Within ωB97M-V//ωB97X-D3(BJ), the gas-phase dissociation Ru(dmbd)(CO)3 → Ru(CO)3 + dmbd (dmbd: 2,3-dimethylbutadiene) (remark: not checked against measurements) is found to have a bond dissociation energy (BDE) at 0 K of 2.87 eV.
Si adatom on free-standing monolayer h-BN was studied in dielectric-dependent range-separated hybrid r²SCAN (remark: such values missed their lab check), where its transition level ε(0/+) measured from the VBM equals 2.44 eV, its vacuum-aligned ε(+1/0) equals -5.41 eV, its transition level ε(−/0) measured from the VBM equals 6.09 eV and its vacuum-aligned ε(0/-1) equals -1.75 eV.
Within transition-state theory on rev-vdW-DF2//r²SCAN+rVV10, the reaction [C2H5O]* + Hf(MeCp)2Me(OMe) → Me* + [C2H5O]Hf(MeCp)2(OMe) (Hf(MeCp)2Me(OMe) = methoxo(methyl)bis(methylcyclopentadienyl)hafnium) at a full inhibitor layer of ethanol (bound by EtOH → C2H5O* + ½ H2; 4.7 per nm²) on clean Cu(111) (in-plane cell area 1.48 nm², pressure of the gas 10 Pa) (remark: not checked against measurements; an unconfirmed saddle; the separated products may be too high; with estimated vibrations) is found to have a log10 of the net rate per site in s⁻¹ at 150 °C, ignoring competing reactions of -13.1, a log10 of the net rate per site in s⁻¹ at 250 °C, ignoring competing reactions of -11.0 and a log10 of the net rate per site in s⁻¹ at 350 °C, ignoring competing reactions of -9.6.
Within r²SCAN+rVV10, the etch step (*O)3SiBr + HF(g) + H2O(g) → (*O)2SiBrF + *OH + H2O(g) (HF breaking the Si-O back bond, with H2O as the proton's relay) on α-cristobalite SiO2(101) with 4.9 single silanols per nm² (1.63 nm² cell) (remark: this method missed its lab check on barriers; a better way to the gas may need less) is found to have a maximum energy increase from any state to any later state along the reaction path, counting desorption of 1.98 eV.